NbS$_2$ (#194), uniaxial [11$\bar{2}$0] strain of -2% by rev-vdW-DF2 => density of states within about 0.4 eV of the Fermi level 0.579 states/eV per atom
C$_4$MoSi$_2$Ta (#156), P3m1 atomic arrangement with 40% mixed pairs by r2SCAN => density of states within about 0.4 eV of the Fermi level 0.412 states/eV per atom, energy relative to the P3m1 order with 20% unlike pairs 103.0 meV/atom
CoPt3 (C2/m), spins up-up-down-down by SOGGA11 => density of states within about 0.4 eV of the Fermi level 1.547 states/eV per atom, largest spin moment on one atom 1.809 μB, energy relative to the parallel start 188.1 meV per Co atom [measured: CoPt3 (L1_2 ordered, Pm-3m): ordered moment = 1.64 μB (for Co, bulk, chemically ordered, polarized neutron scattering)]
TaNb6WC4 (P3m1), at 8 GPa by r2SCAN+SOC => density of states within about 0.4 eV of the Fermi level 0.373 states/eV per atom
Np$_3$Se$_4$ (#220), uniaxial [001] strain of +1.2% by LDA => density of states within about 0.4 eV of the Fermi level 2.716 states/eV per atom, spin polarisation near the Fermi level 92.73 %, largest spin moment on one atom 3.763 μB
Co$_2$Nb (#194), uniaxial [0001] strain of -1.5% by PBEsol+SOC => density of states within about 0.4 eV of the Fermi level 1.443 states/eV per atom, largest spin moment on one atom 0.660 μB, largest orbital moment on one atom, in size 0.046 μB
Au$_8$Fe$_3$ (#12), antiferromagnetic order between adjacent (010) planes by r2SCAN+rVV10 => density of states within about 0.4 eV of the Fermi level 0.549 states/eV per atom, largest spin moment on one atom 3.392 μB, energy relative to the ferromagnetic start 62.70 meV per Fe atom
Y6AsBi3Sb2 (C2), -1.5% uniaxial strain along [100] by PBEsol => density of states within about 0.4 eV of the Fermi level 0.182 states/eV per atom, energy relative to the unstrained cell 1.430 meV/atom, uniaxial stress, positive in tension -1.040 GPa